{"formula": "V6NiIr5", "sg": "P2/m", "xc": "DFT-r2SCAN", "mean V Bader volume [Å³]": 9.3, "mean Ni Bader volume [Å³]": 12.7, "mean Ir Bader volume [Å³]": 18.5}
{"formula": "Ca2AlOsO6", "sg": "P21/c", "xc": "DFT-r2SCAN", "mean Ca Bader volume [Å³]": 11.0, "mean Al Bader volume [Å³]": 3.2, "mean Os Bader volume [Å³]": 10.5, "mean O Bader volume [Å³]": 12.0}
{"formula": "CaPd4ZnSb2", "sg": "R-3m", "xc": "DFT-r2SCAN", "Fermi-level density of states [per eV per atom]": 0.43}
{"formula": "Ba8AgAu2N", "sg": "Cmmm", "xc": "DFT-r2SCAN", "λ_dip (reflectance) [nm]": 490, "minimum reflectance of the dip [%]": 31}
{"formula": "CaY2In2", "sg": "P4/mbm", "xc": "DFT-r2SCAN", "volume [A^3/atom]": 29.4}
{"formula": "NbCoRuRh", "sg": "Pmmm", "xc": "DFT-r2SCAN", "incompressibility [GPa]": 240}
{"formula": "TaVRu2", "sg": "P4/mmm", "xc": "DFT-r2SCAN", "abs(C_Q) for V [MHz]": 1.34, "highest NQR transition frequency for V [MHz]": 0.288, "EFG tensor eigenvalue V_zz for Ru [×10²¹ V/m²]": -1.68, "EFG asymmetry parameter η at the Ru site": 0.00, "abs(C_Q) for Ru [MHz]": 18.7, "highest NQR transition frequency for Ru [MHz]": 5.61}
{"formula": "Ba3Bi2F12", "sg": "P1", "xc": "DFT-r2SCAN", "per-atom electron population of the occupied F(2p) states": 5.7, "band center ε_2p − E_VBM of occupied F states [eV]": -1.58}
{"formula": "Pd7PtAu4", "sg": "P-1", "xc": "DFT-r2SCAN", "μ_0M_s [T]": 0.080, "electron spin polarisation at ε_F [%]": -33}
{"formula": "HoNiAl2", "sg": "Cmcm", "xc": "DFT-r2SCAN", "volume [A^3/atom]": 17.4}
{"formula": "Zr2RuCu", "sg": "P4/mmm", "xc": "DFT-r2SCAN", "Zr 4d PDOS at E_F (states/eV/Zr atom)": 0.93, "Ru 4d PDOS at E_F (states/eV/Ru atom)": 0.35, "Cu 3d PDOS at E_F (states/eV/Cu atom)": 0.21}
{"formula": "WFe2Pt3", "sg": "P4/mmm", "xc": "DFT-r2SCAN", "formation energy [eV atom⁻¹]": -0.30}